Calculated properties

ωB97M-V//ωB97X-D3(BJ) predicts that O atom elimination from WOS upon gas-phase electron capture to leave the WS⁻ anion (remark: not checked against measurements; a ground state's spin is unsure; spin-contaminated) has a minimum energy thermochemically required for the reaction at 0 K of 5.24 eV.
B3LYP-D4/C-PCM with no outer waters predicts that the LaF5(OH)³⁻ ion in water solution (octahedral, S = 0) has a highest harmonic frequency of 3857 1/cm.
r²SCAN gives the recoil ejection of Cl from the surface of Si(111), with one H on each top Si atom, then modified (added HCl: 0.9 per nm²) (kick along the outward normal to the Cl atom, which has 1 Cl-Si bond to the surface and lies 0.15 Å below the highest atom, 1.15 nm² cell at 0 K) a Cl–Si bond length to the surface before the recoil of 2.09 Å and a net atomic charge from Bader analysis of the Cl atom about to be kicked of -0.76 e.
HSE predicts that zincblende AlSb has an isotropic on-site force constant of Sb of 9.5 eV/Å².
RPBE//rev-vdW-DF2 predicts that the CCHCH2CCCH2CHC/Ir(211) adsorption system (remark: the same calculation in rev-vdW-DF2 missed its lab check) has a reaction energy of formation from gaseous CH4 and gaseous H2 of 10.32 eV.
HSE06-D3(BJ)//r2SCAN+rVV10 gives the reaction SiH3* + H* → SiH2* + H2(g) (elimination from an adsorbed fragment; the group's H leaves with the other site's H) at two bonded surface atoms (Ga-H and N-SiH3) on otherwise clean GaN(10-10) surface (in-plane supercell area 1.32 nm²) (remark: not checked against measurements) an activation energy barrier (Ea) of 2.14 eV, a ΔE‡_rev (adsorbed products) of 0.07 eV and an overall kinetic barrier for reaction and desorption (largest cumulative climb between any state and a later one) of 2.36 eV.
GGA-PBEsol predicts that migration of the Ni_Ag–Vac_Ag pair in fcc Ag (path: the lowest for long-range travel) (remark: a rival form or path lies close; this method missed its lab check) has a migration volume ΔVm = ∂Em/∂P of 3.2 Å³, a strain derivative of the migration barrier for biaxial strain in the (111) plane (tensile positive), minimum over orientations of -38 meV/%, a strain derivative of the migration barrier for biaxial strain in the (111) plane (tensile positive), maximum over orientations of -15 meV/%, a minimum strain derivative of the migration barrier over orientations, uniaxial stress along [100] (tensile strain positive) of -53 meV/% and a maximum strain derivative of the migration barrier over orientations, uniaxial stress along [100] (tensile strain positive) of 21 meV/%.
r²SCAN gives F occupying the oxygen site in underdense a-InGaZnO4 (ρ = 5.53 g cm⁻³) (charge state +1, fluoride ion, bond lengths F–Ga 1.92 Å and F–Zn 2.09 Å) (remark: a learned potential made the glass) a highest harmonic wavenumber of the defect with the host atoms frozen of 378 1/cm and a net charge on that F (Bader partitioning) of -0.78 e.